Computed values

W diffusion along the coincidence interface of Ru(0001) with Al-terminated α-Al2O3(0001) (matched at 3:1 surface cells, rotated by 30°, Al2O3 strained by -1.6% and -1.6%) was studied in PBEsol (remark: the same calculation in r2SCAN missed its lab check; an idealized interface; not relaxed in its magnetic state; the cell's two interfaces act on each other across the thin layer), where its energy of the W–vacancy pair on the Ru lattice sites above the W ground-state configuration there equals 0.96 eV.